Computed values

Task: estimate the r2SCAN with independent particles and HSE06's gap, at 589 nm result for Bi$_4$O$_7$ (P$\bar{1}$).
Answer: Δn at 589 nm (for hν < direct E$_g$) 0.132 and real part of the refractive index at 589 nm (provided the direct gap exceeds the photon energy) 2.50

Task: estimate the r2SCAN with independent particles and HSE06's gap, at 589 nm result for YAlN2 (Pna21).
Answer: Δn at 589 nm (for hν < direct E$_g$) 0.058 and real part of the refractive index at 589 nm (provided the direct gap exceeds the photon energy) 2.33